[DD-PBE0 on HSE06 geometries] monoclinic HfO2 (P21/c), La on Hf's site next to Si on Hf's site, charge 0, spin 1/2, about C1 symmetry, nucleus: La with 7 O at 2.22 to 2.60 Å, part of the defect, 4.41 Å from the atom with the most spin (remark: a lower, rearranged state exists): N↑ − N↓ in the atom's Voronoi cell = 0.006 electrons
[r2SCAN on HSE06 geometries] 3C-SiC, Au_Si center, 3C polytype, charge +1, spin 1, about C1 symmetry, nucleus: C with 3 Si at 1.86 to 1.90 Å and 1 Au at 2.10 Å, 3.46 Å from the atom with the most spin (remark: the ground state is unsure): N↑ − N↓ in the atom's Voronoi cell = 0.273 electrons
[PBEsol on HSE06 geometries] periclase (MgO), Os_Mg center, charge +2, spin 1, about D4h symmetry, nucleus: Os with 6 O at 1.98 to 2.05 Å, part of the defect and with the most spin: N↑ − N↓ in the atom's Voronoi cell = 1.345 electrons
[r2SCAN on HSE06 geometries] beta-Si₃N₄ (P6₃/m), Bi_Si center, charge -2, spin 1/2, about Cs symmetry, nucleus: Bi with 4 N at 2.17 to 2.55 Å, part of the defect and with the most spin: N↑ − N↓ in the atom's Voronoi cell = 0.491 electrons
[DD-PBE0 on HSE06 geometries] cubic Y2O3 (Ia-3), Sb on Y's site, charge -3, spin 1/2, on the Y site with 6 O at a mean 2.28 Å, about C2 symmetry, nucleus: Y with 6 O at 2.15 to 2.36 Å, 3.67 Å from the atom with the most spin, mean of 2 alike (remark: this charge is never the stable one): N↑ − N↓ in the atom's Voronoi cell = 0.004 electrons
[DD-PBE0 on HSE06 geometries] wurtzite AlN (P6₃mc), Y_Al-Be_Al pair, charge 0, spin 1/2, about C1 symmetry, nucleus: Y with 5 N at 2.13 to 2.87 Å, part of the defect, 2.19 Å from the atom with the most spin: N↑ − N↓ in the atom's Voronoi cell = 0.056 electrons
[HSE06] ordered Hf₀.₅Zr₀.₅O₂ (Pc), F_O-Al_Hf pair, polar orthorhombic phase, Hf and Zr in alternate (001) planes, charge +1, spin 1/2, on the O site with 2 Hf and 1 Zr at a mean 2.11 Å, about C1 symmetry, nucleus: Hf with 7 O at 2.01 to 2.46 Å, 2.46 Å from the atom with the most spin (remark: a lower, rearranged state exists): N↑ − N↓ in the atom's Voronoi cell = -0.007 electrons, p-orbital spin population in the atom's PAW sphere = -0.001 electrons, d contribution to the site's PAW-sphere spin magnetisation = -0.006 electrons
[PBEsol on HSE06 geometries] corundum (Al₂O₃), Zn_Al-Mg_Al pair, charge -1, spin 1/2, about C1 symmetry, nucleus: Mg with 6 O at 1.93 to 2.09 Å, part of the defect, 1.98 Å from the atom with the most spin (remark: HSE06, which gave the structure, may spread the hole too far): N↑ − N↓ in the atom's Voronoi cell = 0.000 electrons
[DD-PBE0 on HSE06 geometries] HfSiO₄ (I4₁/amd), N_O-N_O pair, charge +1, spin 1/2, about C1 symmetry, nucleus: Hf with 6 O at 2.04 to 2.40 Å and 2 N at 2.14 to 2.25 Å, 2.14 Å from the atom with the most spin (remark: a lower, rearranged state exists): N↑ − N↓ in the atom's Voronoi cell = 0.007 electrons
[PBEsol on HSE06 geometries] diamond cubic Si (Fd-3m), Bi on Si's site next to a vacancy of Si, charge +1, spin 1, about Cs symmetry, nucleus: Si with 3 Si at 2.34 to 2.37 Å and 1 Bi at 2.77 Å, 4.52 Å from the atom with the most spin (remark: the ground state is unsure; not a gapped ground state in this method): N↑ − N↓ in the atom's Voronoi cell = 0.034 electrons
[PBEsol on HSE06 geometries] monoclinic Ga₂O₃, Ti_Ga-Ca_Ga pair, charge +1, spin 1/2, on the Ga site with 6 O at a mean 2.00 Å and the Ga site with 6 O at a mean 2.00 Å, about C1 symmetry, nucleus: Ti with 6 O at 1.81 to 2.11 Å, part of the defect, 5.12 Å from the atom with the most spin: N↑ − N↓ in the atom's Voronoi cell = 0.000 electrons
[HSE06] rutile SnO₂, Zn_Sn-Nb_Sn pair, charge +1, spin 1, about C1 symmetry, nucleus: Sn with 6 O at 2.02 to 2.20 Å, 4.93 Å from the atom with the most spin: N↑ − N↓ in the atom's Voronoi cell = -0.007 electrons, atomic s spin population ρs (PAW sphere) = -0.003 electrons, p-orbital spin population in the atom's PAW sphere = -0.007 electrons, d contribution to the site's PAW-sphere spin magnetisation = -0.002 electrons, f-electron spin density integrated over the atomic PAW sphere = 0.001 electrons
[PBEsol on HSE06 geometries] α-quartz SiO₂ (P3₂21), Mg_Si-Hf_Si pair, charge -1, spin 1/2, about C1 symmetry, nucleus: Si with 4 O at 1.58 to 1.64 Å, 3.32 Å from the atom with the most spin (remark: HSE06, which gave the structure, may spread the hole too far): N↑ − N↓ in the atom's Voronoi cell = 0.004 electrons
[HSE06] ZrSiO4 (I41/amd), vacancy of O next to interstitial H, charge -2, spin 1/2, about C1 symmetry, nucleus: Zr with 1 H at 2.02 Å and 7 O at 2.11 to 2.33 Å, 3.15 Å from the atom with the most spin: N↑ − N↓ in the atom's Voronoi cell = 0.195 electrons, atomic s spin population ρs (PAW sphere) = 0.020 electrons, p-orbital spin population in the atom's PAW sphere = 0.003 electrons, d contribution to the site's PAW-sphere spin magnetisation = 0.137 electrons, f-electron spin density integrated over the atomic PAW sphere = 0.001 electrons
[PBEsol on HSE06 geometries] zinc-blende SiGe (F-43m), Ta on Si's site, an ordered alloy, charge 0, spin 1/2, about D2d symmetry, nucleus: Si with 4 Ge at 2.40 Å, 3.95 Å from the atom with the most spin, mean of 4 alike: N↑ − N↓ in the atom's Voronoi cell = -0.001 electrons
[r2SCAN on HSE06 geometries] C (Fd-3m), O on C's site next to Sn on C's site, charge -1, spin 1/2, about C1 symmetry, nucleus: Sn with 1 O at 1.84 Å and 7 C at 1.92 to 2.56 Å, part of the defect, 2.52 Å from the atom with the most spin: N↑ − N↓ in the atom's Voronoi cell = 0.003 electrons